When Mn3TiO8 [P63mc] is calculated with r2SCAN + spin-orbit coupling, the anisotropy constant K is 0.19 MJ/m³, the magnetocrystalline anisotropy energy is 0.049 meV per magnetic atom and the total spin magnetisation (μ₀M_spin) is 0.84 T. When Nb4AuSnB2 [P-6m2] is calculated with r2SCAN, the ħω_p is 3.28 eV, the Fermi-surface rms average of vF is 3.71 ×10⁵ m/s, the product of electrical resistivity ρ and carrier mean free path λ is 19.9 ×10⁻¹⁶ Ω m², the lowest plasma frequency ωp is 2.19 eV, the largest principal plasma frequency is 3.71 eV and the best-axis ρλ is 16.3 ×10⁻¹⁶ Ω m². When NaMoSiO5 [C2/c] is calculated with r2SCAN+U, the magnetic moment is 0.12 Bohr magnetons per atom. We ran r2SCAN on YPdPt2Ge2 [P-3m1] and found that its imaginary dielectric function ε2 (interband only) at 3 eV is 8.8 and its imaginary dielectric function ε2 (interband only) at 5 eV is 8.2.